| Compound | Case | Functional | Remark | Quadrupole coupling C_Q of ¹⁷O [MHz] |
|---|---|---|---|---|
| amorphous InGaZnO₄ cooled from the melt at 270 K/ps | O atom (bonded to 1 In, 1 Ga and 2 Zn at 1.89 to 2.37 Å), undefected host, quenched structure no. 5 | HSE06 on r2SCAN geometries | such values missed their lab check; a learned potential made the glass; the sign means little, as η is near 1 | -1.68 |